{"compound": "Ba3Ag3Al8", "space_group": "Immm", "method": "r²SCAN", "ħω_p [eV]": 2.98, "r.m.s. Fermi speed [×10⁵ m/s]": 5.20, "ρ_0 × λ [×10⁻¹⁶ Ω m²]": 30.2, "ω_p,min [eV]": 2.86, "Drude plasma energy (maximum over directions) [eV]": 3.14, "ρλ product along the best axis [×10⁻¹⁶ Ω m²]": 26.4}
{"compound": "tetragonal MgNiPd4Ga2", "space_group": "P4/mmm", "method": "r²SCAN", "ħω_p [eV]": 3.60, "r.m.s. Fermi speed [×10⁵ m/s]": 6.12, "ρ_0 × λ [×10⁻¹⁶ Ω m²]": 24.8, "ω_p,min [eV]": 3.40, "Drude plasma energy (maximum over directions) [eV]": 3.96, "ρλ product along the best axis [×10⁻¹⁶ Ω m²]": 23.0}
{"compound": "tetragonal Ru2RhPt", "space_group": "P4mm", "method": "r²SCAN", "ħω_p [eV]": 8.07, "r.m.s. Fermi speed [×10⁵ m/s]": 5.72, "ρ_0 × λ [×10⁻¹⁶ Ω m²]": 4.69, "ω_p,min [eV]": 6.79, "Drude plasma energy (maximum over directions) [eV]": 8.65, "ρλ product along the best axis [×10⁻¹⁶ Ω m²]": 4.02}
{"compound": "orthorhombic Cu13Al3", "space_group": "Amm2", "method": "r²SCAN", "ħω_p [eV]": 7.04, "r.m.s. Fermi speed [×10⁵ m/s]": 8.91, "ρ_0 × λ [×10⁻¹⁶ Ω m²]": 9.27, "ω_p,min [eV]": 6.80, "Drude plasma energy (maximum over directions) [eV]": 7.44, "ρλ product along the best axis [×10⁻¹⁶ Ω m²]": 8.64}